| Crystal | Space group | Functional | Total magnetic moment per atom [Bohr magnetons per atom] |
|---|---|---|---|
| AgBiOTe | P4/nmm | r2SCAN+rVV10 | 0.00 |